PBEsol on HSE06 geometries gives Cl on O's site next to Mg on Ga's site in beta-Ga2O3 (C2/m) (charge +1, spin 1/2, on the O site with 3 Ga at a mean 1.91 Å and the Ga site with 6 O at a mean 2.00 Å, about C1 symmetry, nucleus: O with 3 Ga at 1.84 to 1.95 Å, 3.08 Å from the atom with the most spin) an isotropic hyperfine parameter a for ¹⁷O of -3.51 MHz, a uniaxial hyperfine constant b of the oxygen-17 nucleus (A∥ = a + 2b) of -8.25 MHz, an e²qQ/h for ¹⁷O of 4.03 MHz and a spin density integrated over the atom's Voronoi cell of 0.052 electrons.
PBEsol on HSE06 geometries predicts that a pair made of an O self-interstitial and a Sn substitutional on Hf in m-HfO2 (charge +1, spin 1/2, about C1 symmetry, nucleus: O with 1 O at 1.37 Å, 2 Hf at 2.16 to 2.26 Å and 1 Sn at 2.40 Å, 1.37 Å from the atom with the most spin) has an isotropic hyperfine parameter a for ¹⁷O of -9.13 MHz, a uniaxial hyperfine constant b of the oxygen-17 nucleus (A∥ = a + 2b) of -28.3 MHz, an e²qQ/h for ¹⁷O of -14.2 MHz and a spin density integrated over the atom's Voronoi cell of 0.154 electrons.
DD-PBE0 on HSE06 geometries predicts that a pair made of a Sr substitutional on Hf and a N substitutional on O in ordered Hf0.5Zr0.5O2 (Pc) (polar orthorhombic phase, Hf and Zr in alternate (001) planes, charge 0, spin 1/2, on the O site with 2 Hf and 1 Zr at a mean 2.11 Å, about C1 symmetry, nucleus: O with 2 Hf at 1.99 to 2.18 Å and 1 Zr at 2.12 Å, 2.72 Å from the atom with the most spin) has an isotropic hyperfine parameter a for ¹⁷O of -6.60 MHz, a uniaxial hyperfine constant b of the oxygen-17 nucleus (A∥ = a + 2b) of -3.39 MHz, an e²qQ/h for ¹⁷O of 0.93 MHz and a spin density integrated over the atom's Voronoi cell of 0.019 electrons.
HSE06 predicts that C on Al's site next to Y on Al's site in alpha-Al2O3 (R-3c) (charge 0, spin 1/2, about C1 symmetry, nucleus: O with 4 Al at 1.85 to 1.98 Å, 2.5 Å from the atom with the most spin) has an isotropic hyperfine parameter a for ¹⁷O of -11.6 MHz, a uniaxial hyperfine constant b of the oxygen-17 nucleus (A∥ = a + 2b) of -4.01 MHz, an e²qQ/h for ¹⁷O of 2.55 MHz, a quadrupole asymmetry parameter of 0.57, a spin density integrated over the atom's Voronoi cell of 0.025 electrons and a local s-channel spin population (PAW-sphere projection) of 0.001 electrons.